Calculated properties

## (11-20) HgCd2S2Se surface (P3m1), 8.4 Å film
rSCAN results
calculated lowest direct band-gap energy E_dir: 1.560 eV

## ordered Cs0.5Rb0.5CdBr3 (Fm-3m)
r2SCAN meta-GGA results
Θ_D (elastic): 179.6 K

## cubic perovskite strontium titanate, neutral Ti antisite on the Sr site, 40-atom cell
DFT (PBEsol) results
total spin moment per cell: 1.994 Bohr magnetons
maximum atom-resolved spin moment: 1.293 Bohr magnetons

## HfTa2C3 (Immm), B substituting for C (site 2 of 2), 16.7% B
PBEsol+SOC results
electronic density of states near the Fermi level (within about 0.4 eV): 0.287 states/eV per atom

## ordered Al0.125In0.375Ga0.5As (P3m1)
DFT (PBE) results
D_calc: 5.021 g/cc
average nearest-neighbor distance: 2.517 Å
a: 8.333 Å
unit cell dimension c: 6.872 Å
mean separation ⟨d⟩ between indium and its 4 closest neighbors: 2.637 Å
mean separation ⟨d⟩ between aluminum and its 4 closest neighbors: 2.482 Å

## ordered Ge0.25Si0.75O2 (C2), neutral vacancy on the Si sublattice (site 2 of 2), 24-atom cell
DFT (PBE) results
total spin moment per cell: 3.999 Bohr magnetons
maximum atom-resolved spin moment: 0.796 Bohr magnetons

## CaCoNiAs2 (I-4m2), (100) surface, 4.0 Å film
MACE-MPA-0 (machine-learned potential) results
surface energy γ: 0.82 J/m^2

## ordered Ta0.5Nb0.5N (Imm2)
DFT (PBEsol) results
atomic volume: 10.6 A^3/atom

## ordered Sn0.125Si0.375Ge0.5 (Amm2)
DFT (PBE) results
a: 4.068 Å
b-axis lattice constant: 8.152 Å
unit cell dimension c: 11.53 Å

## ordered GaTe0.5Se0.5 (P3m1)
PBE+D3(BJ) results
atomic volume: 27.2 A^3/atom

## HfNi2Sb (P63/mmc)
DFT (PBE) results
electronic density of states near the Fermi level (within about 0.2 eV): 0.675 states/eV per atom

## HfTi3, (0001) film, about 9 Å thick, with In for the outermost Hf
DFT (PBEsol) results
electronic density of states near the Fermi level (within about 0.2 eV): 1.461 states/eV per atom
spin polarization ratio near the Fermi energy: -5.94 %
maximum atom-resolved spin moment: 0.338 Bohr magnetons

## TaWSe4 (P-6m2)
r2SCAN meta-GGA results
electronic density of states near the Fermi level (within about 0.4 eV): 0.345 states/eV per atom

## ordered Hf0.25Zr0.75O2 (Pmm2), neutral vacancy on the O sublattice (site 4 of 6), 24-atom cell, from the pure elements
revPBE results
remark: doubtful: it includes the strain energy of another functional's geometry
formation energy E_f: 5.55 eV

## gallium selenide, As substituting for Se in a sheet, 1 in 18
r2SCAN meta-GGA results
EA: 5.40 eV

## GeSiO4 (P21), (100) surface, 8.8 Å film
PBE+D3(BJ) results
calculated band gap E_g: 4.08 eV

## InGa5As6 (Pm), Ge substituting for As (site 2 of 6), 1 in 24
r2SCAN meta-GGA results
calculated largest eigenvalue gap in the neighborhood of the Fermi level: 0.659 eV
calculated ε(lowest unoccupied) − ε(highest occupied): 0.000 eV

## (001) pyrite-type palladium diantimonide surface, 6.5 Å film
PET-OMat-S (machine-learned potential) results
surface energy γ: 0.53 J/m^2

## (110) Fe2PtNi surface (Pmmm), 8.5 Å film
DFT-LDA results
work function φ: 5.39 eV

## ThSe2S (Pm)
rVV10 results
E_f: -1.45 eV/atom

## (100) ScTaRu2Si2 surface (Pmn21), 6.0 Å film
DFT (PBE) results
average nearest-neighbor distance: 2.473 Å
film thickness (nucleus to nucleus): 4.269 Å
min. internuclear distance: 2.331 Å

## (001) orthorhombic nickel germanide surface, 11.5 Å film
DFT-LDA results
electronic density of states near the Fermi level (within about 0.2 eV): 0.458 states/eV per atom

## ordered TiGe0.5Si0.5O4 (C2)
r2SCAN meta-GGA results
mean high-frequency relative permittivity: 2.566
n_avg (long-wavelength limit, mean over directions): 1.602

## rock salt tantalum carbide (Fm-3m), B substituting for C, 1 in 16
DFT (PBEsol) results
a: 4.448 Å
mean dopant–neighbour distance over the 6 closest atoms: 2.234 Å
relative change in volume per atom: 0.525 %